DFT results

Calculations on Mn2CSb in P63/mmc with LAK yield a net magnetization of 1.38 μB/atom.
Calculations on double perovskite K2LiInF6 with HSE06+BSE yield a binding energy Eb of the lowest-energy direct exciton of 2.148 eV, a photon energy of the first optically allowed exciton resonance of 6.128 eV and a refractive index n at 589 nm with electron-hole interaction of 1.533.
With GGA-PBEsol, we obtain for Th2As2Se in P-3m1 (remark: without LO-TO splitting) a top zone-centre optical mode of 177 cm⁻¹.
Calculations on ErCu4Zn in F-43m (keeping the ScCu4Zn lattice) with HSE yield a net magnetization of 0.51 μB/atom.
Calculations on AgAlGeSe2S2 in C2 with GGA-PBEsol yield an average electron effective mass of 0.22 m₀.
With GGA-PBEsol, we obtain for Ba2LiAuAs2 in P-6m2 ((10-10) in-plane biaxial strain of -2%) a density of states within about 0.2 eV of the Fermi energy of 0.019 states/eV per atom, an energy relative to the unstrained structure of 6.559 meV atom⁻¹ and an avg. in-plane stress (+ = tension) of -2.071 GPa.
With GGA-PBEsol, we obtain for MgZnSeTe in R3m ((0001) in-plane biaxial strain of +0.8%) an energy relative to the unstrained structure of 0.793 meV atom⁻¹ and an avg. in-plane stress (+ = tension) of 0.747 GPa.
Calculations on Ni4Ag4Ge in I4/mmm with BLYP (remark: doubtful: it includes the strain energy of another functional's geometry) yield a heat of formation of 0.32 eV atom⁻¹.
With HSE, we obtain for ZrGe in F-43m a calculated lowest direct band-gap energy E_dir of 0.549 eV.
Calculations on NaTiSe2 in I-4m2 with LDA yield a mean atomic volume of 22.6 A^3/atom.
Calculations on Ti2Zn in P63/mmc (on the lattice of Ti2Al) with HISS (remark: doubtful: the cells may be in different spin or electronic states, so their differences needn't come from the stated change) yield a density of states within about 0.2 eV of the Fermi energy of 0.264 states/eV per atom.
Calculations on Mg2NbPd3 in P4/mmm with r²SCAN yield a lattice parameter along the a axis of 2.938 Å, a cell length c of 10.94 Å, a density of 8.104 g/cm^3 and an average nearest-neighbor distance of 2.746 Å.